DFT results

* adjacent Nb-on-W and C-on-S substitution pair in suspended monolayer 2H-WS₂: rev-vdW-DF2 stable charge state at midgap Fermi level -1 e
* Ni on Pt's site beside a vacancy of Se in free-standing monolayer 1T-PtSe2: HSE stable charge state at midgap Fermi level 0.00 e, highest thermodynamically stable charge state 1 e, lower limit of the stable charge-state range -1 e
* Nb_N in free-standing monolayer h-BN: rev-vdW-DF2 stable charge state at midgap Fermi level 0.00 e
* interstitial Pd inside the layer in free-standing monolayer 2H-MoSe2: rev-vdW-DF2 stable charge state at midgap Fermi level 0.00 e
* In_P in free-standing monolayer phosphorene: dielectric-dependent range-separated hybrid r²SCAN stable charge state at midgap Fermi level 0.00 e, highest thermodynamically stable charge state 0.00 e, lower limit of the stable charge-state range -1 e
* OH on Se's site in free-standing monolayer WSe2 (2H) under 2% biaxial compression: dielectric-dependent range-separated hybrid r²SCAN stable charge state at midgap Fermi level 1 e, highest thermodynamically stable charge state 1 e, lower limit of the stable charge-state range -1 e
* intralayer interstitial Ti_i in unsupported monolayer TiS₃: rev-vdW-DF2 stable charge state at midgap Fermi level 1 e
* substitutional defect Si_Se in an unsupported 1T-ZrSe₂ sheet one monolayer thick: rev-vdW-DF2 (remark: a further charge may be stable) stable charge state at midgap Fermi level 1 e
* adatom of Al on the S face of free-standing Janus 2H-MoSSe monolayer: r²SCAN+rVV10 stable charge state at midgap Fermi level 1 e
* substitutional defect Sc_Hf in an unsupported 1T-HfS₂ sheet one monolayer thick: HSE stable charge state at midgap Fermi level -1 e, highest thermodynamically stable charge state 1 e, lower limit of the stable charge-state range -1 e
* Si_Sn in free-standing puckered monolayer SnSe: r²SCAN+rVV10 stable charge state at midgap Fermi level 0.00 e
* Ru substituting for Te in free-standing monolayer 2H-MoTe₂: r²SCAN+rVV10 stable charge state at midgap Fermi level 0.00 e
* Ga adsorbed on free-standing single-layer 2H-MoS₂: HSE stable charge state at midgap Fermi level 1 e, highest thermodynamically stable charge state 1 e, lower limit of the stable charge-state range 0.00 e